Simulation summary

Crystal & Case & Functional & R(Si-Si) in the transition-state geometry, new bond [Å] & d(Cl–H) at the TS (bond formed) [Å] & R(Si-Cl) in the transition-state geometry, bond broken [Å] & R(Si-H) in the transition-state geometry, bond broken [Å] & Lower bound on the imaginary mode frequency at the first-order saddle point [cm^-1] \\
\hline
hydrogen-terminated Si(001)-2×1 surface & reaction SiHCl3(g) + H* → SiHCl2* + HCl(g) (exchange with a surface group; the two bonds swap partners) at a surface Si atom, 2.36 nm² surface cell & r²SCAN+rVV10 & 2.70 & 1.88 & 2.80 & 1.74 & 547 \\